GGA-PBEsol predicts that SnAgMn2S4 [I-4] has a formation energy of -0.37 eV/atom.
vdW-DF-cx gives Pb3PdPt2LaCa2 [Amm2] (remark: doubtful: it includes the strain energy of another functional's geometry) a formation energy of -0.74 eV/atom.
WC predicts that Al2PtHf6 [P-62m] (remark: doubtful: it includes the strain energy of another functional's geometry) has a formation energy of -0.47 eV/atom.
r²SCAN gives SmNaCs2Cl6 [Fm-3m] a formation energy of -2.31 eV/atom.
PBEsol+D3(BJ) gives C10H6Br2AgI4N2 [P-1] (remark: doubtful: it includes the strain energy of another functional's geometry) a formation energy of -0.02 eV/atom.
GGA-PBEsol gives HgCd2PbSe4 [Aem2] a formation energy of -0.37 eV/atom.
SevenNet-0 (machine-learned potential) predicts that Zn2SnF6 [P-62m] has a formation energy of -2.18 eV/atom.
HSE gives Li2Na2AgRb3Te4 [Fmm2] a formation energy of -0.94 eV/atom.
GGA-PBEsol predicts that Hf2MnOs3 [R-3m] has a formation energy of -0.40 eV/atom.
GGA-PBEsol gives LaPbN [P4/nmm] a formation energy of -0.76 eV/atom.
PET-OMat-S (machine-learned potential) predicts that Al3Pd4La [C2/m] has a formation energy of -0.87 eV/atom.
r²SCAN+rVV10 predicts that Li8Ge [I4/mmm] (remark: doubtful: it includes the strain energy of another functional's geometry) has a formation energy of -0.15 eV/atom.
HSE predicts that PtMoHfS6 [Cm] (remark: doubtful: it includes the strain energy of another functional's geometry) has a formation energy of -0.80 eV/atom.
GGA-PBEsol gives ordered HfSi1.5Ge1.5C [R3m] a formation energy of 0.21 eV/atom.
WC gives CrFe3 [P4/mmm] a formation energy of 0.06 eV/atom.
GGA-PBEsol gives Sn2PdCu4Ag [Pmm2] a formation energy of -0.11 eV/atom.
PET-MAD-S 1.6 (machine-learned potential) gives Al2ZnMg2 [P2/m] (remark: doubtful) a formation energy of 0.02 eV/atom.
LDA gives In2AuIrMg4 [P-6m2] (remark: doubtful: it includes the strain energy of another functional's geometry) a formation energy of -0.35 eV/atom.
GGA-PBEsol predicts that ordered Cd0.25Mg0.75Se [I-42m] has a formation energy of -1.05 eV/atom.
r²SCAN+D3(BJ) predicts that C6H17BiN2O5 [P-1] has a formation energy of -0.38 eV/atom.
SCAN+rVV10 gives TiPtS2Se2 [P-3m1] a formation energy of -1.01 eV/atom.
GGA-PBEsol predicts that Pd3Ni2Co [R32] has a formation energy of 0.10 eV/atom.
r²SCAN+D3(BJ) gives Sb4O2S2TeSe [P-1] (P-1 configuration, 67% heteroatomic pairs) a formation energy of -0.67 eV/atom.
HSE gives PdRh3Ni4As2P2 [P1] (remark: doubtful: it includes the strain energy of another functional's geometry) a formation energy of -0.66 eV/atom.
r²SCAN predicts that Ga4SbAs3 [Cmc21] has a formation energy of -0.36 eV/atom.
RPA@r²SCAN gives V4N3 [R-3m] a formation energy of -0.98 eV/atom.
PET-OMat-S (machine-learned potential) gives InSnBi [P-43m] a formation energy of 0.14 eV/atom.
optB88-vdW gives W3SSe5 [Cm] (remark: doubtful: it includes the strain energy of another functional's geometry) a formation energy of -0.56 eV/atom.
LDA predicts that C2H9N4Te4P [Cc] (remark: doubtful: it includes the strain energy of another functional's geometry) has a formation energy of -0.16 eV/atom.
MS1 predicts that SnHg3Se2Br6 [C2/m] (remark: doubtful: it includes the strain energy of another functional's geometry) has a formation energy of -0.54 eV/atom.
SevenNet-l3i5 (machine-learned potential) predicts that ZnLi2GeSe4 [I-42m] has a formation energy of -0.78 eV/atom.
BLYP predicts that CdGeO3 perovskite [Pnma] (remark: doubtful: it includes the strain energy of another functional's geometry) has a formation energy of -1.16 eV/atom.